Calculated properties

1. cubic Y2O3 (Ia-3, #206), zirconium-for-yttrium substitution, 6-fold O-coordinated Y site, mean distance 2.28 Å, total magnetic moment 0 μB for q = +1 and 1 μB for q = 0, metastable configuration for q = +1: HISS (remark: this method missed its lab check) transition level ε(+/0) measured from the VBM 5.73 eV, transition level ε(+/0) measured down from the CBM 0.69 eV
2. cubic ZnS, silicon-for-zinc substitution: DD-RSH-CAM transition level ε(2+/0) measured from the VBM 2.87 eV, transition level ε(2+/0) measured down from the CBM 1.22 eV
3. A-type La2O3, germanium-for-lanthanum substitution, total spin moment of 1 μB in the -2 charge state and 0 μB in the -3 charge state: HISS (remark: one charge is never the lowest (negative U); it has rearranged away from the named sites; this method missed its lab check) transition level ε(2-/3-) measured from the VBM 4.80 eV, transition level ε(2-/3-) measured down from the CBM 1.09 eV
4. normal spinel MgAl2O4, tantalum-for-magnesium substitution: HSE (remark: spin-orbit coupling matters here, and is left out; less sure for a partly filled d or f shell; the host's gap may be too narrow) transition level ε(3+/2+) measured from the VBM 3.79 eV, transition level ε(3+/2+) measured down from the CBM 3.39 eV, transition level ε(2+/+) measured from the VBM 4.54 eV, transition level ε(2+/+) measured down from the CBM 2.65 eV, transition level ε(+/0) measured from the VBM 6.05 eV, transition level ε(+/0) measured down from the CBM 1.13 eV
5. added Nb atom in a-SiN:H (H content 20 at.%), mean of per-cell minimum-energy sites: PBEsol on r²SCAN geometries (remark: not checked against measurements; the glass is a bond-switching model; the guest binds to a flaw of the glass in some cells; this method may prefer other sites; inside a band) transition level ε(4+/3+) measured from the VBM -0.34 eV
6. diamond-cubic Ge (Fd-3m, #227), pair made of a monovacancy and a fluorine interstitial defect, ground-state configuration in each charge state: r²SCAN (remark: one charge would lose its carrier to a band) transition level ε(+/0) measured from the VBM -0.03 eV, pressure derivative of the (+1/0) level position above the valence-band maximum -12 meV/GPa, shift per unit pressure of the (+1/0) trap depth measured from the conduction band edge, E_C − E_T 58 meV/GPa
7. diamond (C), substitutional platinum, ground-state configuration in each charge state: r²SCAN (remark: the spin is unsure) transition level ε(+/0) measured from the VBM 2.05 eV, pressure derivative of the (+1/0) level position above the valence-band maximum 3 meV/GPa, shift per unit pressure of the (+1/0) trap depth measured from the conduction band edge, E_C − E_T 2 meV/GPa
8. 3R-MoS2 (R3m), Pd on Mo's site: DD-RSH-CAM (remark: less sure for a partly filled d or f shell; a lower state may be missing) transition level ε(0/-) measured from the VBM 0.53 eV, transition level ε(0/-) measured down from the CBM 0.79 eV
9. ordered Ga0.5Al0.5Sb (P-4m2, #115), phosphorus-for-gallium substitution, alloy with an ordered atomic arrangement: r²SCAN+rVV10 with HSE06 band edges (remark: spin-orbit coupling matters here, and is left out) transition level ε(+/0) measured from the VBM 0.61 eV, transition level ε(+/0) measured down from the CBM 0.49 eV
10. α-quartz SiO2, pair made of a carbon-for-silicon substitution and a hydrogen interstitial defect, total magnetic moment 0 μB for q = +1 and 1 μB for q = 0, metastable configuration at q = +1: HISS (remark: it has rearranged away from the named sites; one charge is never the lowest (negative U); this method missed its lab check) transition level ε(+/0) measured from the VBM 5.59 eV, transition level ε(+/0) measured down from the CBM 3.38 eV
11. ordered ZnSe0.25S0.75 (P-43m, #215), chromium-for-zinc substitution, alloy with an ordered atomic arrangement: HSE (remark: less sure for a partly filled d or f shell; the host's gap may be too narrow; this method missed its lab check) transition level ε(+/0) measured from the VBM 0.73 eV, transition level ε(+/0) measured down from the CBM 2.30 eV, transition level ε(0/-) measured from the VBM 2.49 eV, transition level ε(0/-) measured down from the CBM 0.54 eV
12. alpha-Al2O3 (R-3c), vacancy of O next to a vacancy of O, net spin 0 μB at charge 0 and 1 μB at charge -1: r²SCAN (remark: this method missed its lab check) transition level ε(0/-) measured from the VBM 6.30 eV, transition level ε(0/-) measured down from the CBM 0.85 eV
13. ZB InP, phosphorus-on-indium antisite defect, total magnetic moment 1 μB for q = +1 and 0 μB for q = 0, metastable configuration at q = 0: HISS (remark: this method missed its lab check) transition level ε(+/0) measured from the VBM 1.32 eV, transition level ε(+/0) measured down from the CBM 0.41 eV
14. an adatom of In on free-standing monolayer GaS: r²SCAN+rVV10 + spin-orbit coupling (remark: such values missed their lab check) transition level ε(+/0) measured from the VBM 2.19 eV, transition level ε(+/0) measured down from the CBM 0.61 eV, Fermi-level position of the +1/0 charge-state transition, with the vacuum level as zero -4.30 eV, transition level ε(0/-) measured from the VBM 2.44 eV, transition level ε(0/-) measured down from the CBM 0.36 eV, Fermi-level position of the 0/-1 charge-state transition, with the vacuum level as zero -4.05 eV
15. ordered Hf0.5Zr0.5O2 (P2_1, #4), manganese-for-hafnium substitution, alloy with an ordered atomic arrangement: HSE (remark: less sure for a partly filled d or f shell; a charge may not be stable; the carriers may be the host's own; the host's gap may be too narrow; this method missed its lab check) transition level ε(2+/+) measured from the VBM 0.31 eV, transition level ε(2+/+) measured down from the CBM 5.43 eV
16. zinc-blende GaP, rhenium-for-gallium substitution, total spin moment of 0 μB in the 0 charge state and 1 μB in the -1 charge state: HSE transition level ε(0/-) measured from the VBM 1.81 eV, transition level ε(0/-) measured down from the CBM 0.45 eV
17. B4 ZnO, ruthenium-for-zinc substitution: HSE (remark: less sure for a partly filled d or f shell; a charge may not be stable; the host's gap may be too narrow) transition level ε(3+/2+) measured from the VBM 0.15 eV, transition level ε(3+/2+) measured down from the CBM 2.39 eV
18. rutile SnO2, cadmium-for-tin substitution, ground-state configuration in each charge state: HSE (remark: not checked against measurements) transition level ε(-/2-) measured from the VBM 1.33 eV, pressure derivative of the (-1/-2) level position above the valence-band maximum 25 meV/GPa, shift per unit pressure of the (-1/-2) trap depth measured from the conduction band edge, E_C − E_T 30 meV/GPa
19. Pb2ZrTiO6 (R3m, #160), platinum-for-lead substitution, Wyckoff 3a site, 9-fold coordinated by O, mean neighbour distance 2.77 Å: DD-RSH-CAM (remark: spin-orbit coupling matters here, and is left out; less sure for a partly filled d or f shell) transition level ε(4+/2+) measured from the VBM 0.37 eV, transition level ε(4+/2+) measured down from the CBM 4.04 eV, transition level ε(2+/0) measured from the VBM 1.12 eV, transition level ε(2+/0) measured down from the CBM 3.29 eV
20. ZrO2 (Pca2_1, #29), zinc-for-zirconium substitution: G₀W₀@r²SCAN + r²SCAN relaxation energies (remark: the host's gap may be too narrow; the carriers probably lie mostly on the host's atoms; not converged with the cell's size; not checked against measurements) transition level ε(0/2-) measured from the VBM 1.24 eV
21. ordered Ga0.25Al0.75P (P-43m, #215), silicon interstitial defect, alloy with an ordered atomic arrangement: DD-RSH-CAM (remark: a lower state may be missing; a charge may not be stable; this method missed its lab check) transition level ε(2+/+) measured from the VBM 1.38 eV, transition level ε(2+/+) measured down from the CBM 1.09 eV, transition level ε(+/0) measured from the VBM 1.45 eV, transition level ε(+/0) measured down from the CBM 1.02 eV, transition level ε(0/-) measured from the VBM 2.34 eV, transition level ε(0/-) measured down from the CBM 0.12 eV
22. Os on Pd's site in free-standing monolayer PdSe2 (pentagonal): r²SCAN+rVV10 + spin-orbit coupling (remark: such values missed their lab check) transition level ε(+/0) measured from the VBM -0.25 eV, transition level ε(+/0) measured down from the CBM 1.85 eV, Fermi-level position of the +1/0 charge-state transition, with the vacuum level as zero -5.85 eV, transition level ε(0/-) measured from the VBM 1.25 eV, transition level ε(0/-) measured down from the CBM 0.36 eV, Fermi-level position of the 0/-1 charge-state transition, with the vacuum level as zero -4.36 eV
23. wurtzite GaN, pair made of an aluminum-for-gallium substitution and a beryllium-for-gallium substitution, total spin moment of 1 μB in the 0 charge state and 0 μB in the -1 charge state: HSE transition level ε(0/-) measured from the VBM 0.44 eV, transition level ε(0/-) measured down from the CBM 2.78 eV
24. LiNbO3-type LiTaO3, palladium-for-lithium substitution: r²SCAN with HSE06 band edges (remark: less sure for a partly filled d or f shell; a charge may not be stable; the host's gap is unsure) transition level ε(0/-) measured from the VBM 3.65 eV, transition level ε(0/-) measured down from the CBM 1.78 eV
25. single Ga atom adsorbed on a suspended 2H-MoTe2 monolayer: dielectric-dependent range-separated hybrid r²SCAN (remark: such values missed their lab check) transition level ε(+/0) measured from the VBM 1.19 eV, transition level ε(+/0) measured down from the CBM 0.71 eV, Fermi-level position of the +1/0 charge-state transition, with the vacuum level as zero -4.21 eV
26. rhombohedral YOF, palladium interstitial defect: G₀W₀@r²SCAN + r²SCAN relaxation energies (remark: a lower state may be missing; less sure for a partly filled d or f shell; an unsure finite-size correction; the carriers may be the host's own; a charge may not be stable; the host's gap may be too narrow; not converged with the cell's size; not checked against measurements) transition level ε(4+/3+) measured from the VBM 1.23 eV
27. Nb_W+F_Se complex, two substituents on neighbouring sites, in isolated free-standing monolayer 2H-WSe2: rev-vdW-DF2 (remark: such values missed their lab check) transition level ε(0/-) measured from the VBM 1.65 eV, transition level ε(0/-) measured down from the CBM -0.05 eV, Fermi-level position of the 0/-1 charge-state transition, with the vacuum level as zero -3.67 eV
28. S-site In in free-standing 1T-SnS2 single layer: HSE (remark: the same atoms are lower as another defect; such values missed their lab check) transition level ε(+/0) measured from the VBM 1.81 eV, transition level ε(+/0) measured down from the CBM 0.71 eV, Fermi-level position of the +1/0 charge-state transition, with the vacuum level as zero -5.63 eV, transition level ε(0/-) measured from the VBM 2.18 eV, transition level ε(0/-) measured down from the CBM 0.35 eV, Fermi-level position of the 0/-1 charge-state transition, with the vacuum level as zero -5.26 eV
29. rutile GeO2 (P42/mnm), Tc on Ge's site, net spin 2 μB at charge +1 and 3 μB at charge 0: HISS (remark: this method missed its lab check) transition level ε(+/0) measured from the VBM 1.51 eV, transition level ε(+/0) measured down from the CBM 3.53 eV
30. InAl7N8 (Cm), Ce on Al's site, an ordered alloy, on the 2a site with 4 N neighbours at a mean 1.91 Å: G₀W₀@r²SCAN + r²SCAN relaxation energies (remark: less sure for a partly filled d or f shell; the host's gap may be too narrow; a doubtful quasiparticle; not converged with the cell's size; not checked against measurements) transition level ε(+/0) measured from the VBM 2.50 eV
31. ZrSiO4 (I4_1/amd, #141), carbon-for-oxygen substitution: HSE (remark: an unsure finite-size correction; the host's gap may be too narrow) transition level ε(6+/4+) measured from the VBM 1.50 eV, transition level ε(6+/4+) measured down from the CBM 4.96 eV
32. ordered GeSe0.25S0.75 (P-1, #2), bromine-for-selenium substitution, alloy with an ordered atomic arrangement: DD-RSH-CAM (remark: a less sure level; may be too deep; this method missed its lab check) transition level ε(+/0) measured from the VBM 1.42 eV, transition level ε(+/0) measured down from the CBM 0.15 eV